Formula; Space group; measured; Method; Remark; ΔHf [eV per atom]
AlAs; I4/mmm; AlAs (zincblende, F-43m): formation enthalpy -116.3 kJ/mol (300 K); WC; doubtful: it includes the strain energy of another functional's geometry; -0.27
Ta6NiPt; Pm-3; -; DFT-PBEsol; -; -0.25